1. the gas-phase dissociative ionization e⁻ + Os(OH)2 → Os(OH) + OH⁺ + 2 e⁻: PBE0-D3(BJ)//ωB97X-D3(BJ) (remark: not checked against measurements; a ground state's spin is unsure) 0 K thermochemical limit for the reaction 17.23 eV
2. gas-phase dissociative ionization e⁻ + SiCl3(StBu) → SiCl2(StBu) + Cl⁺ + 2 e⁻: B2GP-PLYP-D3(BJ)//ωB97X-D3(BJ) (remark: not checked against measurements) 0 K thermochemical limit for the reaction 17.42 eV
3. As⁻ + SH channel in DEA to As(SH) in the gas phase: r2SCAN-D4//ωB97X-D3(BJ) (remark: not checked against measurements) 0 K thermochemical limit for the reaction 1.76 eV
4. gas-phase CuCl⁺ production via e⁻ + CuCl(OH₂) → CuCl⁺ + H₂O + 2e⁻: B2GP-PLYP-D3(BJ)//ωB97X-D3(BJ) (remark: not checked against measurements) 0 K thermochemical limit for the reaction 11.35 eV
5. gas-phase electron-impact dissociative ionization e + SiBr₂I → SiBr₂⁺ + I + 2e: B2GP-PLYP-D3(BJ)//ωB97X-D3(BJ) (remark: not checked against measurements) 0 K thermochemical limit for the reaction 10.65 eV
6. dissociative electron attachment to gas-phase GeCl₃ yielding Cl⁻ and GeCl₂: CCSD(T)//ωB97X-D3(BJ) (remark: not checked against measurements) 0 K thermochemical limit for the reaction -1.64 eV
7. H atom elimination from SbHCl₂ upon gas-phase electron capture to leave the SbCl₂⁻ anion: r2SCAN-D4//ωB97X-D3(BJ) (remark: not checked against measurements; a ground state's spin is unsure) 0 K thermochemical limit for the reaction 0.78 eV
8. dissociative electron attachment to gas-phase Sn(NH₂)₃ forming NH₂⁻ and Sn(NH₂)₂: PBE0-D3(BJ)//ωB97X-D3(BJ) (remark: not checked against measurements) 0 K thermochemical limit for the reaction 0.72 eV
9. dissociative electron attachment to gas-phase RuCl₂(CO) producing RuCl₂⁻ and CO: PBE0-D3(BJ)//ωB97X-D3(BJ) (remark: not checked against measurements) 0 K thermochemical limit for the reaction -1.02 eV
10. the gas-phase dissociative ionization e⁻ + InMe2(OPh) → InMe2⁺ + OPh + 2 e⁻: PBE0-D3(BJ)//ωB97X-D3(BJ) (remark: not checked against measurements) 0 K thermochemical limit for the reaction 8.56 eV
11. the gas-phase dissociative electron attachment e⁻ + AuMe(C2H4) → Au(C2H4)⁻ (as loosely held pieces) + CH3: CCSD(T)//ωB97X-D3(BJ) (remark: not checked against measurements) 0 K thermochemical limit for the reaction 1.33 eV
12. the gas-phase dissociative ionization e⁻ + Ru(cod)(CO)3 → Ru(cod)(CO)2 + CO⁺ + 2 e⁻, cod: 1,5-cyclooctadiene: PBE0-D3(BJ)//ωB97X-D3(BJ) (remark: not checked against measurements) 0 K thermochemical limit for the reaction 15.51 eV
13. gas-phase ion-pair formation e⁻ + Ru(allyl) → Ru⁺ + allyl⁻ + e⁻: PBE0-D3(BJ)//ωB97X-D3(BJ) (remark: not checked against measurements; an atom's spin-orbit lowering may be too small) 0 K thermochemical limit for the reaction 9.51 eV
14. the gas-phase dissociative ionization e⁻ + C2H3Cl → CHClCH⁺ (rearranged) + H + 2 e⁻, parent molecule: chloroethylene: ωB97M-V//ωB97X-D3(BJ) 0 K thermochemical limit for the reaction 12.64 eV
15. gas-phase dissociative electron attachment e⁻ + MoCp2(OMe) → MoCp2⁻ + OCH3: B2GP-PLYP-D3(BJ)//ωB97X-D3(BJ) (remark: not checked against measurements) 0 K thermochemical limit for the reaction 2.07 eV
16. the gas-phase dissociative ionization e⁻ + TiEtCl → TiEt⁺ (rearranged) + Cl + 2 e⁻: PBE0-D3(BJ)//ωB97X-D3(BJ) (remark: not checked against measurements) 0 K thermochemical limit for the reaction 10.97 eV
17. F atom elimination from HfF₂Cl upon gas-phase electron capture to leave the HfFCl⁻ anion: r2SCAN-D4//ωB97X-D3(BJ) (remark: not checked against measurements) 0 K thermochemical limit for the reaction 5.93 eV
18. gas-phase dissociative electron attachment e⁻ + AlH2(SMe) → AlH2⁻ + SMe: r2SCAN-D4//ωB97X-D3(BJ) (remark: not checked against measurements) 0 K thermochemical limit for the reaction 2.80 eV
19. gas-phase ion-pair formation e⁻ + SiEtCl2 → SiEtCl⁺ + Cl⁻ + e⁻: ωB97M-V//ωB97X-D3(BJ) (remark: not checked against measurements) 0 K thermochemical limit for the reaction 8.07 eV
20. the gas-phase ion-pair formation e⁻ + InHEt2 → InHEt⁺ + C2H5⁻ + e⁻: B2GP-PLYP-D3(BJ)//ωB97X-D3(BJ) (remark: not checked against measurements) 0 K thermochemical limit for the reaction 8.84 eV
21. gas-phase dissociative electron attachment e⁻ + B(NMe3) → B⁻ + NMe3: PBE0-D3(BJ)//ωB97X-D3(BJ) (remark: not checked against measurements) 0 K thermochemical limit for the reaction 0.62 eV
22. the gas-phase dissociative ionization e⁻ + Ni(vtms)(CO)2 → Ni(CO)2⁺ + SiMe3(vinyl) + 2 e⁻, vtms: vinyltrimethylsilane: B2GP-PLYP-D3(BJ)//ωB97X-D3(BJ) (remark: not checked against measurements; the double hybrid and the other functionals disagree) 0 K thermochemical limit for the reaction 10.74 eV
23. gas-phase dissociative ionization e⁻ + THF → C4H7O⁺ (SMILES [CH]1CCCO1) + H + 2 e⁻, parent molecule: tetrahydrofuran: r2SCAN-D4//ωB97X-D3(BJ) 0 K thermochemical limit for the reaction 10.02 eV
24. electron-impact ion-pair formation from gas-phase GeFCl₂ giving GeFCl⁺ and Cl⁻: CCSD(T)//ωB97X-D3(BJ) (remark: not checked against measurements) 0 K thermochemical limit for the reaction 8.99 eV
25. gas-phase dissociative ionization e⁻ + Ir(iPr-amd)(CO)2 → Ir(CO)2⁺ + iPr-amd + 2 e⁻, iPr-amd: N,N'-diisopropylacetamidinato: PBE0-D3(BJ)//ωB97X-D3(BJ) (remark: not checked against measurements; a ground state's spin is unsure) 0 K thermochemical limit for the reaction 12.96 eV
26. gas-phase dissociative ionization e⁻ + IrCp(CO)(OH2) → IrCp(OH2)⁺ + CO + 2 e⁻: ωB97M-V//ωB97X-D3(BJ) (remark: not checked against measurements; far from the other functionals) 0 K thermochemical limit for the reaction 8.38 eV
27. electron-induced cleavage of a free Ru(CO)₄(NH₃) molecule into neutral Ru(CO)₃(NH₃), the CO⁺ fragment ion and 2 outgoing electrons: B2GP-PLYP-D3(BJ)//ωB97X-D3(BJ) (remark: not checked against measurements) 0 K thermochemical limit for the reaction 15.20 eV
28. ionizing collision of an electron with a free SiBr₃I molecule producing SiBr₂I + Br⁺ + 2e: PBE0-D3(BJ)//ωB97X-D3(BJ) (remark: not checked against measurements) 0 K thermochemical limit for the reaction 15.37 eV
29. Cl atom elimination from POCl upon gas-phase electron capture to leave the PO⁻ anion: r2SCAN-D4//ωB97X-D3(BJ) (remark: not checked against measurements) 0 K thermochemical limit for the reaction 2.53 eV
30. Cl atom elimination from CuCl(NH₃) upon gas-phase electron capture to leave the Cu(NH₃)⁻ anion: PBE0-D3(BJ)//ωB97X-D3(BJ) (remark: not checked against measurements) 0 K thermochemical limit for the reaction 4.53 eV
31. the gas-phase ion-pair formation e⁻ + AuCl2 → AuCl⁺ + Cl⁻ + e⁻: r2SCAN-D4//ωB97X-D3(BJ) (remark: not checked against measurements) 0 K thermochemical limit for the reaction 9.72 eV
32. electron-impact ion-pair formation from gas-phase TiF₃Cl giving TiF₃⁺ and Cl⁻: PBE0-D3(BJ)//ωB97X-D3(BJ) (remark: not checked against measurements) 0 K thermochemical limit for the reaction 9.86 eV